Task: estimate the DFT-r2SCAN result for Re$_{\mathrm{Pd}}$ in MoSi2-type Ti$_{2}$Pd (I4/mmm) (1 of 9 replaced).
Answer: substitution energy 0.5 eV

Task: estimate the GAM result for the (110) surface of AgInSn (F-43m) (11.7 Å film) (remark: doubtful: it includes the strain energy of another functional's geometry).
Answer: surface energy σ 0.3 J m-2

Task: estimate the DFT-r2SCAN result for Y2CrFe3Co2C2 (Fmmm) (remark: doubtful: the cell isn't fully relaxed).
Answer: D(E) averaged from about 0.4 eV below to about 0.4 eV above E$_{F}$ 0.785 states/eV per atom, spin polarization near E$_{F}$ -51.03 %, maximum spin magnetic moment on a single atom 2.413 μB and mixing enthalpy with respect to P4/mmm YFe$_{2}$CoC and P4/mmm YCr$_{2}$CoC 9.499 meV atom⁻¹

Q: What does SCAN+rVV10 give for the (100) surface of TiWO$_{3}$ (C2/m) (20.8 Å thick film) (remark: doubtful: it includes the strain energy of another functional's geometry)?
A: The surface energy σ is 1.5 J m-2.

Task: estimate the optB88-vdW result for the (11-20) surface of Ni2CuAl4 (R-3m) (4.1 Å film) (remark: doubtful: it includes the strain energy of another functional's geometry).
Answer: surface energy σ 1.6 J m-2

Task: estimate the r2SCAN+SOC result for the (010) surface of Pd$_{2}$B (Pnnm) (7.6 Å thick film).
Answer: vacuum work function 4.5 eV

Q: What does DFT-r2SCAN give for Mn$_{2}$PtNi$_{9}$ (Cmmm)?
A: The total magnetic moment per atom is 1.2 μ_B/atom.

Q: What does BEEF-vdW give for the (10-10) surface of Ru$_{5}$Ni (R32) (5.3 Å thick film)?
A: The D(E) averaged from about 0.2 eV below to about 0.2 eV above E$_{F}$ is 1.658 states/eV per atom.

Q: What does PBEsol+SOC give for the (010) surface of PrAuAl (Pnma) (4.5 Å film)?
A: The D(E) averaged from about 0.2 eV below to about 0.2 eV above E$_{F}$ is 2.949 states/eV per atom, the maximum spin magnetic moment on a single atom is 2.198 μB and the magnitude of the largest atomic orbital magnetic moment is 1.564 μB.

Task: estimate the MS2 result for the (001) surface of K$_{2}$NaNbSe$_{4}$ (I-42m) (10.9 Å thick film).
Answer: electron affinity χ 3.7 eV

Task: estimate the MACE-MPA-0 (machine-learned potential) result for CaZrP$_{2}$O$_{8}$ (C2/m).
Answer: polycrystalline shear modulus in the Voigt-Reuss-Hill approximation 42.70 GPa, VRH-averaged elastic modulus E 104.1 GPa, Poisson's ratio from the Hill-averaged bulk and shear moduli 0.219, polycrystalline longitudinal sound velocity 6.082 km/s, transverse sound velocity v$_{t}$ of the polycrystalline aggregate 3.647 km/s and Debye temperature from elastic constants 500.2 K

Task: estimate the LC-ωPBE result for a neutral Li interstitial in FeSO4 (Pnma) (48-atom cell) (remark: doubtful).
Answer: computed largest gap near E$_{F}$ 4.444 eV

Q: What does DFT (LDA) give for IrInO$_{4}$ (P2$_{1}$/c)?
A: The D(E) averaged from about 0.4 eV below to about 0.4 eV above E$_{F}$ is 0.529 states/eV per atom.

Task: estimate the optB88-vdW result for the (110) surface of SrMg2Y (P4/mmm) (5.6 Å film).
Answer: vacuum work function 2.3 eV

Q: What does HSEsol give for In$_{2}$Sb$_{4}$Se$_{4}$Te$_{5}$ (Cm)?
A: The computed band gap E$_{g}$ is 0.4 eV.

Task: estimate the DFT-PBEsol result for P$_{\mathrm{Ge}}$ (site 2 of 6) in Ge$_{6}$Si$_{5}$C (Pm) (1 of 12 replaced).
Answer: substitution energy -0.2 eV

Q: What does DFT-HSE06 give for LaPd$_{8}$In$_{2}$ (P-1)?
A: The D(E) averaged from about 0.4 eV below to about 0.4 eV above E$_{F}$ is 0.317 states/eV per atom.

Task: estimate the HSEsol result for Vac$_{\mathrm{O}}^{0}$ in Ba$_{2}$ScBiO$_{6}$ (R-3) (supercell of 30 atoms).
Answer: computed largest gap near E$_{F}$ 2.458 eV and computed gap between the highest occupied and lowest unoccupied levels 2.458 eV

Q: What does DFT-r2SCAN give for Co substituting for Cr in CrPt2Ni (P4/mmm) (1 in 8)?
A: The a-axis length is 3.845 Å, the lattice parameter c is 3.685 Å, the average distance from the dopant site to its 12 nearest neighbors is 2.665 Å and the change in cell volume per atom is -0.322 %.

Task: estimate the DFT-r2SCAN result for Vac$_{\mathrm{Hf}}^{0}$ (8-fold site) in Hf$_{2}$CoCu$_{3}$Al$_{2}$ (P3m1) (32-atom supercell, elemental reference states).
Answer: defect formation energy 3.7 eV

Q: What does DFT-PBEsol give for the (11-20) surface of CoMoP$_{2}$ (P6$_{3}$/mmc) (8.2 Å thick film)?
A: The vacuum work function is 4.8 eV.

Q: What does r2SCAN+rVV10 give for the (10-10) surface of SrNiSi2 (R-3m) (6.7 Å film)?
A: The vacuum work function is 3.6 eV.

Q: What does DFT-PBEsol give for HfTi$_{2}$PtAu$_{2}$Al$_{3}$ (Amm2)?
A: The cell volume per atom is 17 Å3/atom.

Q: What does HSE12s give for MgY4AuZn2 (R-3m)?
A: The D(E) averaged from about 0.4 eV below to about 0.4 eV above E$_{F}$ is 0.596 states/eV per atom.